Simulation summary

Calculations on the reaction chd* → cyclo[CH<sub>2</sub>CHCHCHCHCH]* + H* on Mo(110) precovered with 1.7 C<sub>6</sub>H<sub>6</sub> per nm² (1.75 nm² cell, chd: 1,3-cyclohexadiene) with harmonic transition-state theory on optB88-vdW//rev-vdW-DF2 (remark: the same calculation in rev-vdW-DF2 missed its lab check on clean surfaces' barriers; any barrier to entering the layer is left out; may be too fast, as any rise to the separated fragments isn't counted) yield a log10(reaction probability per collision from the gas) at 300 °C, site blocking by the layer ignored of 0.0.
Calculations on the reaction Ru(acac)2(CO)2* → Ru(acac)(CO)2* + acac* on Ru(10-15) precovered with 5.9 CO per nm² (1.69 nm² cell, acac: acetylacetonate) with harmonic transition-state theory on r²SCAN+rVV10//rev-vdW-DF2 (remark: the same calculation in rev-vdW-DF2 missed its lab check on clean surfaces' barriers; any barrier to entering the layer is left out; DFT didn't follow the whole path; may be too fast, as any rise to the separated fragments isn't counted) yield a log10(reaction probability per collision from the gas) at 300 °C, site blocking by the layer ignored of 0.0.
With harmonic transition-state theory on r²SCAN+rVV10//rev-vdW-DF2, we obtain for the reaction N2H4* → 2 NH2* on Ir(211) precovered with 1.6 hfac per nm² (1.82 nm² cell, hfac: hexafluoroacetylacetonate) (remark: the same calculation in rev-vdW-DF2 missed its lab check on clean surfaces' barriers; any barrier to entering the layer is left out) a log10(reaction probability per collision from the gas) at 300 °C, site blocking by the layer ignored of 0.0.
With harmonic transition-state theory on rev-vdW-DF2, we obtain for N<sub>2</sub>H<sub>4</sub>* → 2 NH<sub>2</sub>* on Cp-precovered Rh(111) (1.3 Cp/nm²) (simulation cell of 1.57 nm² in the surface plane) (remark: this method missed its lab check on clean surfaces' barriers; any barrier to entering the layer is left out) a log10(reaction probability per collision from the gas) at 300 °C, site blocking by the layer ignored of 0.0.
With harmonic transition-state theory on r²SCAN+rVV10//rev-vdW-DF2, we obtain for the reaction Pt(CH2CHCH2)2* → Pt(CH2CHCH2)(CH2CHCH)* + H* on Si-terminated PtSi(011) (axes b < a < c) precovered with 3.8 CH2CHCH2 per nm² (simulation cell of 1.58 nm² in the surface plane) (remark: the same calculation in rev-vdW-DF2 missed its lab check on clean surfaces' barriers; the layer rearranges into a higher form than its reference, and a lower one may exist; any barrier to entering the layer is left out; may be too fast, as any rise to the separated fragments isn't counted) a log10(reaction probability per collision from the gas) at 300 °C, site blocking by the layer ignored of 0.0.